Computed values

compound & space group & system & method & remark & result \\
\hline
MnSnF$_{6}$ (manganese tin fluoride) & P-1 & - & PBEsol+DMFT & - & largest lasting moment of a d shell in the paramagnet 4.903 μB; largest instantaneous moment of a d shell 4.913 μB \\
tau-MnAl & - & - & r2SCAN+rVV10 & - & volume 13.3 Å³/atom \\
GaAlNSb & Cc & - & GW (G0W0@HSE06) & - & calculated band gap 1.37 eV \\
Mg-Y-Co compound MgY$_{2}$Co$_{2}$ & Immm & at 1.5 GPa & HISS & doubtful: it relaxed to a cell whose proportions differ from the given one's by over 8% & volume 19.2 Å³/atom \\
Cd$_{2}$HgZnSTe$_{3}$ & Amm2 & - & PBEsol+U & - & energy of mixing from Cd3ZnSTe3 and Hg3ZnSTe3 in the Amm2 structure -6.269 meV/atom \\
La$_{2}$GaSe (lanthanum gallium selenide) & R-3m & - & GGA-PBEsol & - & resistivity times mean free path, ρλ (in the basal plane) 19.40 10⁻¹⁶ Ω m²; resistivity times mean free path, ρλ (along c) 37.29 10⁻¹⁶ Ω m²; Poisson's ratio (Hill average) 0.306; longitudinal speed of sound in a polycrystal 3.992 km/s; transverse speed of sound in a polycrystal 2.112 km/s; elastic Debye temperature 229.7 K \\
CsCuSe (cesium copper selenide) & Cmcm & -2.4% uniaxial strain along [100] & DFT-LDA & - & lowest optical phonon at the zone centre (negative if imaginary) 22.52 cm⁻¹ \\
CaBiAsO$_{6}$ & P312 & -0.5% biaxial strain in the (11-20) plane & r²SCAN & without LO-TO splitting & highest zone-center phonon frequency 667 cm-1 \\
MgHg$_{2}$S$_{3}$ (magnesium mercury sulfide) & Cc & +2.4% uniaxial strain along [010] & MACE-MPA-0 (machine-learned potential) & - & lowest optical phonon at the zone centre (negative if imaginary) 27.05 cm⁻¹ \\
Ca2Sn3O8 & C2/m & +2% uniaxial strain along [010], other dimensions held & DD-r2SCANH & - & calculated smallest direct gap 5.840 eV \\
Zn$_{2}$HfSnO$_{6}$ (zinc hafnium tin oxide) & P2$_{1}$/c & - & r²SCAN & doubtful: the cell and its end members may not have kept one structure & energy of mixing from ZnHfO3 and ZnSnO3 in the Pnma structure 0.319 meV/atom \\
KLi$_{6}$PO$_{6}$ & R-3m & - & GGA-PBEsol & - & mean electron effective mass 0.51 m_e \\
Na$_{2}$SrGeCl$_{6}$ & R3 & - & HSE & - & mean electron effective mass 1.59 m_e \\
Nb-Ta compound Nb$_{2}$Ta$_{3}$ & C2/m & - & HISS & - & calculated band gap 0.00 eV \\
Ta-Pt compound TaPt & P4/mmm & - & rMS-RPBEl & - & density of states within about 0.2 eV of the Fermi level 0.529 states/eV per atom; mean Fermi velocity 6.408 10⁵ m/s \\
BN & Fmm2 & +2% biaxial strain in the (010) plane, other dimensions held & r2SCAN+rVV10 & doubtful: two programs disagree under rev-vdW-DF2 & energy relative to the unstrained cell 23.28 meV/atom \\